transition-state theory on HSE06-D3(BJ)//r²SCAN+rVV10 predicts that the reaction O-H* + Ru(EtCp)2 → O-Ru(EtCp)* + EtCpH (Ru(EtCp)2 = bis(ethylcyclopentadienyl)ruthenium) at a full inhibitor layer of acetylacetone (enol) (bound by Hacac + OH* → C5H7O2* + H2O; 3.6 per nm²), less one molecule per cell, on amorphous Al2O3 with 7.2 OH per nm² (1.11 nm² cell, gas at 10 Pa) (remark: not checked against measurements; an unconfirmed saddle; one patch of a glass that a learned potential made; the separated products may be too high; the slab has a lower form; with estimated vibrations) has a log₁₀ of the net reaction rate per surface site (s⁻¹) at 150 °C, side reactions ignored of -31.6, a log₁₀ of the net reaction rate per surface site (s⁻¹) at 250 °C, side reactions ignored of -26.0 and a log₁₀ of the net reaction rate per surface site (s⁻¹) at 350 °C, side reactions ignored of -22.2.

HSE gives Pca2₁ Hf0.75Zr0.25O2 with 12.5% La on cation sites, compensated by vacancies on 3.12% of O sites (stress-free, one quasi-random Hf21Zr7La4O62 cell, single domain, axis 1 the long one and 3 along the polarization as counted from fluorite) (remark: not checked against measurements; the polar phase is strongly distorted; uncertain, as one strain is very soft) a piezoelectric coefficient d31 of -3.9 pm/V, a piezoelectric coefficient d32 of -2.8 pm/V, a piezoelectric coefficient d15 of -1.3 pm/V and a piezoelectric coefficient d24 of 6.2 pm/V.